[r²SCAN+rVV10] Ba₃Sr₂CaS₆ (C2/m, No. 12): hole effective mass at 15 degrees from the crystallographic a direction = 1.0 m₀, mh* perpendicular to that direction = 1.0 m₀
[DFT-r2SCAN] Sm3Si6N11 (P4bm): ab-plane hole mass = 2.4 m₀, hole effective mass along the c axis = 0.91 m₀
[r²SCAN+U+rVV10] TlFe₂PdCl₈ (C2/m, No. 12): b-axis hole mass mh,b = 0.94 m₀, hole mass along the a-axis = 3.7 m₀
[DFT-r2SCAN] PdTeO₄ (P2₁/c, No. 14): m* of holes at 6° from the normal to (100) = 1.7 m₀, b-axis hole mass mh,b = 2.1 m₀, hole effective mass mh* at 6° from [001] = 3.6 m₀
[r²SCAN+U] K₂VF₆ (C2/m, No. 12): hole effective mass at 4 degrees from the crystallographic a direction = 9.0 m₀, hole effective mass mh* at 4° from the (001) normal = 13 m₀, b-axis hole mass mh,b = 14 m₀
[r²SCAN+rVV10] TlAuPaTe₃ (P2₁/m, No. 11): m*h (∥ [101]) = 13 m₀
[DFT-r2SCAN] SrSn₂F₆ (C2/c, No. 15): b-axis hole mass mh,b = 1.7 m₀, hole effective mass mh* at 21° from the (001) normal = 2.5 m₀, effective mass of holes in a direction inclined at 4° to [10−1] = 6.0 m₀
[DFT-r2SCAN] NbVRu₂Sb₂ (Pm, No. 6): hole effective mass mh* at 4° from the (001) normal = 0.70 m₀, hole effective mass at 4 degrees from the crystallographic a direction = 0.76 m₀, b-axis hole mass mh,b = 0.82 m₀
[r²SCAN+rVV10] LaPrI₆ (Amm2, No. 38): hole mass along the a-axis = 0.32 m₀, hole effective mass along the c axis = 1.7 m₀, b-axis hole mass mh,b = 2.5 m₀
[r²SCAN+rVV10] RbTlZnBr₄ (P2₁/m, No. 11): b-axis hole mass mh,b = 1.6 m₀, hole effective mass at 6 degrees from the crystallographic a direction = 2.7 m₀, hole effective mass mh* at 6° from the (001) normal = 3.7 m₀
[DFT-r2SCAN] Tl₄Ba₃O₉ (R3, No. 146): ab-plane hole mass = 1.6 m₀, hole effective mass along the c axis = 3.0 m₀
[DFT-r2SCAN] CaZnO2 (P3121): ab-plane hole mass = 6.1 m₀, hole effective mass along the c axis = 6.0 m₀
[r²SCAN+rVV10] RbNa₂MnS₄ (I-42m, No. 121): ab-plane hole mass = 6.3 m₀, hole effective mass along the c axis = 19 m₀
[DFT-r2SCAN] SmVO4 (I41/a): ab-plane hole mass = 2.4 m₀, hole effective mass along the c axis = 7.3 m₀
[DFT-r2SCAN] calcium zinc oxysulfide (CaZnOS) (Pca2₁, No. 29): hole mass along the a-axis = 0.60 m₀, b-axis hole mass mh,b = 1.8 m₀, hole effective mass along the c axis = 1.8 m₀
[r²SCAN+rVV10] Rb₅O₂Cl (I4/mcm, No. 140): ab-plane hole mass = 4.0 m₀
[r²SCAN+rVV10] CsPbMgCl₆ (P312, No. 149): ab-plane hole mass = 20 m₀
[r²SCAN+U] Ag₂MnF₈ (P-3m1, No. 164): ab-plane hole mass = 7.3 m₀, hole effective mass along the c axis = 0.20 m₀
[r²SCAN+rVV10] C₁₆H₂₂N₂O₅ (P1, No. 1): mh* (16° from b) = 4.6 m₀, hole effective mass at 18 degrees from the crystallographic a direction = 10 m₀
[DFT-r2SCAN] CsScH₂As₂O₈ (P-1, No. 2): mh* (13° from b*) = 15 m₀, hole effective mass mh* at 16° from [001] = 39 m₀
[r²SCAN+rVV10] KYMgS₃ (P2₁/m, No. 11): hole effective mass at 3 degrees from the crystallographic a direction = 1.1 m₀, b-axis hole mass mh,b = 3.0 m₀, hole effective mass mh* at 3° from the (001) normal = 12 m₀
[r²SCAN+rVV10] Cs₂CN₂ (Immm, No. 71): b-axis hole mass mh,b = 1.3 m₀, hole effective mass along the c axis = 2.1 m₀, hole mass along the a-axis = 3.1 m₀
[DFT-r2SCAN] BaAg₂F₈ (I-4, No. 82): ab-plane hole mass = 41 m₀, hole effective mass along the c axis = 20 m₀
[DFT-r2SCAN] Ag₅(BF₄)F₄ (I-4, No. 82): ab-plane hole mass = 8.9 m₀, hole effective mass along the c axis = 17 m₀